Computed values

- TiRe (B2) system at a degree of Re richness of 0.1: GGA-PBE average surface stress σ_s 0.0313 N/m